First-principles data

## otherwise Cl-covered Si(001)-2×1, reaction I* + H* → HI(g) (recombinative desorption) at the two atoms of one dimer (Si-I and Si-H), 2.36 nm² cell
r²SCAN+rVV10 results
remark: the saddle may be that of another motion
TS bond length of the new I-H bond: 1.62 Å
TS bond length of the scissile Si-H bond: 3.50 Å
TS bond length of the scissile Si-I bond: 2.80 Å

## otherwise clean Ge(001)-2×1, reaction I* + H* → HI(g) (recombinative desorption) at the two atoms of one dimer (Ge-I and Sn-H), 2.56 nm² cell
r²SCAN+rVV10 results
transition-state interatomic distance of the I–H bond made in the reaction: 1.65 Å
TS bond length of the Sn–H bond that is cleaved: 2.82 Å
TS bond length of the Ge–I bond that is cleaved: 2.93 Å
lower limit of the transition-state imaginary frequency: 32 cm-1